rev-vdW-DF2 run on the reaction H2O* + Cl* → HCl* + OH* on Co/Si-terminated CoSi2(110) finished: O-H distance in the transition state (breaking bond) = 1.88 Å, H-Cl distance in the transition state (forming bond) = 1.32 Å, magnitude of the transition state's imaginary frequency (rigid slab) = 83 cm-1, net Bader charge on the adsorbate in the transition state = -0.77 e, zero-point correction to the forward barrier = -0.09 eV
rev-vdW-DF2 run on H2O* + I* -> HI* + OH* step on the Si-terminated Mo3Si(110) slab finished: O-H distance in the transition state (breaking bond) = 1.65 Å, H-I distance in the transition state (forming bond) = 1.70 Å, magnitude of the transition state's imaginary frequency (rigid slab) = 87 cm-1, net Bader charge on the adsorbate in the transition state = -0.68 e, zero-point correction to the forward barrier = -0.15 eV
rev-vdW-DF2 run on CHOH(ads) → HCO(ads) + H(ads) on IrAl(110) with mixed Al/Ir termination finished: O-H distance in the transition state (breaking bond) = 1.40 Å, magnitude of the transition state's imaginary frequency (rigid slab) = 1014 cm-1, net Bader charge on the adsorbate in the transition state = -0.11 e, zero-point correction to the forward barrier = -0.19 eV
rev-vdW-DF2 run on surface step H2O* + Cl* ⟶ HCl* + OH* on tetragonal WSi2(112) terminated by Si finished: O-H distance in the transition state (breaking bond) = 1.32 Å, H-Cl distance in the transition state (forming bond) = 1.50 Å, magnitude of the transition state's imaginary frequency (rigid slab) = 372 cm-1, net Bader charge on the adsorbate in the transition state = -0.78 e, zero-point correction to the forward barrier = -0.13 eV
rev-vdW-DF2 run on reaction of adsorbed N(CH3)2 with adsorbed H2O to form adsorbed HN(CH3)2 and OH on Mo(321) finished: O-H distance in the transition state (breaking bond) = 1.18 Å, N-H distance in the transition state (forming bond) = 1.45 Å, magnitude of the transition state's imaginary frequency (rigid slab) = 1001 cm-1, net Bader charge on the adsorbate in the transition state = -0.61 e, zero-point correction to the forward barrier = -0.08 eV
rev-vdW-DF2 run on reaction H2O* + O* → 2 OH* on Ni-terminated δ-Ni2Si(100) (axes b < a < c) finished: O-H distance in the transition state (breaking bond) = 1.13 Å, H-O distance in the transition state (forming bond) = 1.35 Å, magnitude of the transition state's imaginary frequency (rigid slab) = 372 cm-1, net Bader charge on the adsorbate in the transition state = -1.38 e, zero-point correction to the forward barrier = -0.10 eV
rev-vdW-DF2 run on surface reaction CH3OH_ads → CH3O_ads + H_ads on single-crystal W(110) finished: O-H distance in the transition state (breaking bond) = 1.19 Å, magnitude of the transition state's imaginary frequency (rigid slab) = 1141 cm-1, net Bader charge on the adsorbate in the transition state = -0.34 e, zero-point correction to the forward barrier = -0.18 eV
rev-vdW-DF2 run on the reaction HCOOH* → HCOO* + H* on Rh(211) finished: O-H distance in the transition state (breaking bond) = 1.40 Å, magnitude of the transition state's imaginary frequency (rigid slab) = 788 cm-1, net Bader charge on the adsorbate in the transition state = -0.30 e, zero-point correction to the forward barrier = -0.20 eV
rev-vdW-DF2 run on the reaction CH3OH* + Cl* → CH3O* + HCl* on Co(0001) finished: O-H distance in the transition state (breaking bond) = 1.99 Å, H-Cl distance in the transition state (forming bond) = 1.33 Å, magnitude of the transition state's imaginary frequency (rigid slab) = 179 cm-1, net Bader charge on the adsorbate in the transition state = -0.60 e, zero-point correction to the forward barrier = -0.15 eV
rev-vdW-DF2 run on CHOH_ad → HCO_ad + H_ad on IrSi (011) (Si-terminated, axes b < a < c) finished: O-H distance in the transition state (breaking bond) = 1.23 Å, magnitude of the transition state's imaginary frequency (rigid slab) = 1233 cm-1, net Bader charge on the adsorbate in the transition state = -1.11 e, zero-point correction to the forward barrier = -0.16 eV
rev-vdW-DF2 run on COOH* decomposition to CO2* + H* over Mo/N-terminated β-Mo2N(001) finished: O-H distance in the transition state (breaking bond) = 1.31 Å, magnitude of the transition state's imaginary frequency (rigid slab) = 1412 cm-1, net Bader charge on the adsorbate in the transition state = -0.91 e, zero-point correction to the forward barrier = -0.13 eV
rev-vdW-DF2 run on CH3OH* + O* → CH3O* + OH* on Ru(0001) finished: O-H distance in the transition state (breaking bond) = 1.28 Å, H-O distance in the transition state (forming bond) = 1.17 Å, magnitude of the transition state's imaginary frequency (rigid slab) = 762 cm-1, net Bader charge on the adsorbate in the transition state = -0.91 e, zero-point correction to the forward barrier = -0.14 eV
rev-vdW-DF2 run on the reaction acac* + H2O* → Hacac* + OH* on Ni(111), Hacac: acetylacetone (enol), acac: acetylacetonate finished: O-H distance in the transition state (breaking bond) = 1.20 Å, O-H distance in the transition state (forming bond) = 1.22 Å, magnitude of the transition state's imaginary frequency (rigid slab) = 696 cm-1, net Bader charge on the adsorbate in the transition state = -1.01 e, zero-point correction to the forward barrier = -0.12 eV
rev-vdW-DF2 run on CH2OH_ad → HCHO_ad + H_ad on PtSi (011) (Si-terminated, axes b < a < c) finished: O-H distance in the transition state (breaking bond) = 1.31 Å, magnitude of the transition state's imaginary frequency (rigid slab) = 1047 cm-1, net Bader charge on the adsorbate in the transition state = -0.90 e, zero-point correction to the forward barrier = -0.15 eV
rev-vdW-DF2 run on the reaction CH3CH(CH3)OH* → CH3CH(CH3)O* + H* on N/Ti-terminated TiN(100) finished: O-H distance in the transition state (breaking bond) = 1.30 Å, magnitude of the transition state's imaginary frequency (rigid slab) = 995 cm-1, net Bader charge on the adsorbate in the transition state = -0.17 e, zero-point correction to the forward barrier = -0.16 eV
rev-vdW-DF2 run on dissociation of adsorbed COOH into CO2* and H* on Si-terminated Mo5Si3(110) finished: O-H distance in the transition state (breaking bond) = 1.47 Å, magnitude of the transition state's imaginary frequency (rigid slab) = 1109 cm-1, net Bader charge on the adsorbate in the transition state = -1.03 e, zero-point correction to the forward barrier = -0.19 eV